Simulation summary

Cd4 S3 Se1 in P-43m
functional: PET-OMat-S+D3(BJ) (machine-learned potential)
alloy formation enthalpy from the F-43m parent compounds CdS and CdSe: 3.980 meV atom⁻¹